Computed values

TiTeSe (P21/m)
functional: r2SCAN+rVV10
modulus of elasticity in shear: 20 GPa
Young's modulus: 48 GPa